With DFT (r2SCAN), we obtain for orthorhombic ScGa2N3 (#71) a calculated energy band gap of 2.14 eV.
Calculations on AlTaGe (P4/nmm) with DFT (r2SCAN) yield a bulk resistivity × MFP, c direction of 28.77 10⁻¹⁶ Ω m².
Calculations on tetragonal MnRh2Sn (#139) with hybrid DFT (HSE06) yield a compression modulus of 182 GPa.
With DFT (PBEsol), we obtain for orthorhombic Mg3Mn2FePt6 (#65) (remark: not the ground state; doubtful: it relaxed to a cell whose proportions differ from the given one's by over 8%) a V/N of 14.7 Å3/atom.
Calculations on tetragonal Hf3TaC4 (#123) with SCAN yield a V/N of 11.9 Å3/atom.
Calculations on orthorhombic KAlSeTe (#24) (uniaxially strained by +1.2% along [010]) with DFT (r2SCAN) yield a static k value of 8.8.
With DFT (PBEsol), we obtain for rhombohedral YAlO3 (#167) ((0001) in-plane biaxial strain of +2.4%) (remark: without LO-TO splitting) a maximum zone-center phonon frequency (no LO-TO splitting) of 717 cm⁻¹.
Calculations on hexagonal LaLuO3 (#194) with SevenNet-0+D3(BJ) (machine-learned potential) yield a VRH shear modulus G of 55.89 GPa, a polycrystalline Young's modulus (Hill) of 147.9 GPa, a second-order elastic constant C11 of 222.2 GPa, a second-order elastic constant C12 of 125.6 GPa, a second-order elastic constant C13 of 92.84 GPa and a second-order elastic constant C33 of 198.6 GPa.
With DFT (r2SCAN), we obtain for orthorhombic ordered InAs0.8Sb0.2 (#44) a lowest optical phonon frequency at Γ (imaginary shown as negative) of 40.71 cm⁻¹, an isotropic average of the lattice thermal conductivity tensor at room temperature of 13.39 W/mK and a mean phonon thermal conductivity κ_ph at room temperature, excluding phonon-isotope scattering of 13.42 W/mK.
With SevenNet-0 (machine-learned potential), we obtain for trigonal LaZnAs (#156) a heat of formation of -0.89 eV per atom.
With DD-RSH-CAM, we obtain for monoclinic RbTaSI2Cl2 (#5) a calculated energy band gap of 3.39 eV.
With PET-OMat-S (machine-learned potential), we obtain for MgLi2SnSSe3 (Cm) (remark: without LO-TO splitting) a maximum zone-center phonon frequency (no LO-TO splitting) of 349 cm⁻¹.
Calculations on cubic Ni3PtSi8 (#221) with LAK yield a heat of formation of -0.20 eV per atom.
Calculations on cubic Nb2MoPt (#225) with MS2 yield a heat of formation of -0.22 eV per atom.
Calculations on tetragonal Ag2YGaSe4 (#82) with DFT (r2SCAN) yield an orientationally averaged effective hole mass (harmonic average) of 1.850 mₑ.
Calculations on tetragonal MgCeSn (#139) (+3% biaxial strain parallel to (100), zero out-of-plane strain) with DFT (PBEsol) (remark: without LO-TO splitting) yield a maximum zone-center phonon frequency (no LO-TO splitting) of 223 cm⁻¹.